Simulation summary

C10H10N2O8 (space group P-1) by r²SCAN+rVV10 → electron density of states mass 7.2 m_e, effective density of conduction states at 300 K 4.8e+20 per cm³, distance to the next conduction band 0.19 eV, hole mass 9.3 m_e, hole density of states mass 14 m_e, effective density of valence states at 300 K 1.3e+21 per cm³
Hf3CoAl3Ge2 (space group P-62m) by r²SCAN → electrons per atom (filled shells, Ge 4s) 1.2, band centre from the Fermi level (filled shells, Ge 4s) -9.98 eV, electrons per atom (filled shells, Ge 4p) 3.1, band centre from the Fermi level (filled shells, Ge 4p) -4.02 eV
UAl₂Si (space group P4/mmm, No. 123) by r²SCAN → volume 18.3 Å³/atom
FrNiP₃O₉ (space group R32, No. 155) by r²SCAN+U → sizes of spin moments (with spin-orbit coupling, Ni) 1.75 μB
MnRhCuSn (space group F-43m, No. 216) by r²SCAN → shear modulus 32.5 GPa, Young's modulus 90.9 GPa, Poisson ratio 0.40, density 9.34 g/cm³, hydrostatic bulk modulus 147 GPa, universal anisotropy index 13
LaCoHf₂N₄ (space group Cmcm, No. 63) by r²SCAN → energy of formation -1.51 eV/atom
KNa₂In₃Cl₆ (space group C2/m, No. 12) by r²SCAN+rVV10 → nearest neighbours (Na–Cl) 2.68 Å, nearest neighbours (In–Cl) 2.83 Å, nearest neighbours (K–Cl) 3.02 Å
AgCuSb₂Se₄ (space group C2, No. 5) by r²SCAN+rVV10 → bulk over shear modulus 2.59, longitudinal sound speed 2.99 km/s, transverse sound speed 1.51 km/s, mean sound speed 1.69 km/s, Debye temperature 174 K, minimum lattice thermal conductivity 0.40 W/(m K)
Ta3C2P (space group P63/mmc) by r²SCAN → energy of formation -0.74 eV/atom
BaPbMnSe3 (space group Cmcm) by r²SCAN+rVV10 → electron mass (along c) 0.29 m_e, electron mass (along a) 1.7 m_e, electron mass (along b) 4.0 m_e
BaRh₂GeP (space group I4mm, No. 107) by r²SCAN → nearest neighbours (Rh–P) 2.31 Å, nearest neighbours (Rh–Ge) 2.46 Å, nearest neighbours (Ba–P) 3.43 Å
Mg₂Ga₅ (space group I4/mmm, No. 139) by r²SCAN → interband ε2 (3 eV) 22, interband ε2 (5 eV) 3.7
rhombohedral NdAlO₃ by r²SCAN → distance to the next valence band 0.12 eV
TlCo2CrCl8 (space group R-3) by HSE → theoretical least direct gap 2.97 eV, theoretical band gap with spin-orbit coupling 2.90 eV
Sr2NiIr3Sn4 (space group P-4m2) by r²SCAN → states at the Fermi level per eV per atom of its element (Sr 4d) 0.48, states at the Fermi level per eV per atom of its element (Ni 3d) 0.90, states at the Fermi level per eV per atom of its element (Ir 5d) 0.74, states at the Fermi level per eV per atom of its element (Sn 5s) 0.062, states at the Fermi level per eV per atom of its element (Sn 5p) 0.48
C₁₀H₂₀Br₂GeS₄ (space group P2/c, No. 13) by r²SCAN+rVV10 → electron mass (along b) 0.51 m_e, electron mass (at 2° from the normal to the bc plane) 2.5 m_e, electron mass (at 2° from c) 3.1 m_e
CaAg₂Au₂ (space group I4/mmm, No. 139) by r²SCAN → interband ε2 (0.5 eV) 35, interband ε2 (0.75 eV) 14, interband ε2 (1 eV) 9.2, interband ε2 (1.25 eV) 7.7, interband ε2 (1.5 eV) 8.2, interband ε2 (2 eV) 14
Nb₄Rh₃Ir (space group Pmmm, No. 47) by r²SCAN → interband ε2 (0.5 eV) 53, interband ε2 (0.75 eV) 30, interband ε2 (1 eV) 21, interband ε2 (1.25 eV) 16, interband ε2 (1.5 eV) 17, interband ε2 (2 eV) 33
Cs₃ScSe₃ (space group C2/m, No. 12) by r²SCAN+rVV10 → electron density of states mass 2.4 m_e, effective density of conduction states at 300 K 9.6e+19 per cm³, distance to the next conduction band 0.43 eV, hole mass 3.1 m_e, hole density of states mass 3.6 m_e, effective density of valence states at 300 K 1.7e+20 per cm³
Pd6Au5S (space group Immm) by r²SCAN → states at Fermi level with spin-orbit coupling 0.39 per eV per atom
Sc₆CrRh₅ (space group Immm, No. 71) by r²SCAN → field gradient Vzz (Cr) 0.44 ×10²¹ V/m², field gradient's asymmetry (Cr) 0.80, quadrupole coupling size (Cr) 1.59 MHz, highest NQR line (Cr) 0.875 MHz
Na₃In₃RhO₈ (space group R-3m, No. 166) by r²SCAN → volume 12.8 Å³/atom
ordered Mg₀.₅Zn₁.₅Hf (space group P4/mmm, No. 123) by r²SCAN → states at the Fermi level per eV per atom of its element (Hf 5d) 1.43, states at the Fermi level per eV per atom of its element (Zn 3d) 0.020
TaRhPt₄ (space group C2/m, No. 12) by r²SCAN → interband ε2 (3 eV) 19, interband ε2 (5 eV) 8.8
RaCd2P2 (space group P-3m1) by r²SCAN+rVV10 → volume 26.4 Å³/atom
ZrCoNiIn (space group F-43m, No. 216) by r²SCAN → elastic constant (C11) 224 GPa, elastic constant (C12) 107 GPa, elastic constant (C44) 100 GPa
trigonal Cr₂S₃ by r²SCAN → mean Bader charge (Cr) 1.41 e, mean Bader charge (S) -0.94 e
YMg₃Ni₈ (space group R3m, No. 160) by r²SCAN → plasma frequency 3.33 eV, rms Fermi velocity 2.36 ×10⁵ m/s, resistivity times mean free path 11.2 ×10⁻¹⁶ Ω m², lowest plasma frequency 3.02 eV, highest plasma frequency 3.48 eV, resistivity times mean free path along best axis 10.7 ×10⁻¹⁶ Ω m²
Co2RhSe4 (space group P-1) by r²SCAN → electrons per atom (filled shells, Co 3d) 7.7, band centre from the Fermi level (filled shells, Co 3d) -2.01 eV, electrons per atom (filled shells, Rh 4d) 8.0, band centre from the Fermi level (filled shells, Rh 4d) -2.90 eV, electrons per atom (filled shells, Se 4p) 4.4, band centre from the Fermi level (filled shells, Se 4p) -4.08 eV
FeOF (space group Pmc2₁, No. 26) by r²SCAN+U → gap slope with pressure -0.6 meV/GPa, theoretical gap slope with log volume 0.09 eV, theoretical least direct gap slope with log volume -0.33 eV, log moment slope with log volume 0.11, hydrostatic bulk modulus 146 GPa
CsUTaO6 (space group Imma) by r²SCAN → electrons per atom (filled shells, Ta 5d) 2.3, band centre from the valence band top (filled shells, Ta 5d) -3.57 eV, electrons per atom (filled shells, O 2p) 4.7, band centre from the valence band top (filled shells, O 2p) -2.17 eV
ZrCuAu (space group I4mm, No. 107) by r²SCAN → quadrupole coupling size (Cu) 7.29 MHz, highest NQR line (Cu) 3.64 MHz